Simulation summary

HSE06 hybrid DFT run on MgCuSb [I-4c2] finished: theoretical VBM–CBM gap = 0.35 eV
anisotropic Eliashberg theory in r2SCAN run on TmTa2B6 [P6/mmm] finished: anisotropic Eliashberg T_c (r2SCAN) = 0.7 K